Calculated properties

PBE0-D3(BJ) run on gas-phase reaction MnCp(CO)2(OH2) → MnCp(CO)2 + H2O finished: interatomic distance from manganese to the oxygen atom of the leaving ligand in the reactant = 2.122 Å, Wiberg-Mayer bond order to the leaving group (total) = 0.26, reciprocal of the compliance constant of the bond that breaks = 90 N/m, QTAIM charge of the leaving ligand in the reactant = 0.06 e, electronic dissociation energy to unrelaxed fragments = 100 kJ mol⁻¹